PBE predicts that GaBiO4 in No. 152 has a formation energy of -1.0 eV/atom. MS2 gives Au5In in Pmm2 (remark: doubtful: it includes the strain energy of another functional's geometry) a formation energy of 0.0 eV/atom. PW91 predicts that Sr3Zr2HfO9 in P-3m1 (remark: doubtful: it includes the strain energy of another functional's geometry) has a formation energy of -3.5 eV/atom. SevenNet-0 (machine-learned potential) predicts that Cs4SnGeBr12 in No. 166 has a formation energy of -1.3 eV/atom. PBE gives Na2CoNiO4 in No. 164 a formation energy of -1.2 eV/atom. SevenNet-0+D3(BJ) (machine-learned potential) gives Th2N2S in No. 139 a formation energy of -2.0 eV/atom. PW91 gives Y2InN3 in P-3m1 a formation energy of -1.3 eV/atom. PET-OMat-S (machine-learned potential) predicts that Co4InAlB4 in No. 65 has a formation energy of -0.2 eV/atom. PET-OMat-S (machine-learned potential) predicts that BaMg2S3 in No. 63 has a formation energy of -1.5 eV/atom. TPSS predicts that Mg6SeSTe4 in P3 (remark: doubtful: it includes the strain energy of another functional's geometry) has a formation energy of -1.1 eV/atom. PBE predicts that SnSi7Ge8 in No. 6 (remark: doubtful: it includes the strain energy of another functional's geometry) has a formation energy of 0.1 eV/atom. PBEsol predicts that a sheet of GaSe has a formation energy of -0.5 eV/atom.